PBE gives Mg3SrO4 (Pm-3m, cubic) (remark: doubtful: it includes the strain energy of another functional's geometry) an energy of mixing from SrO and MgO in the Fm-3m structure of 331.9 meV/atom.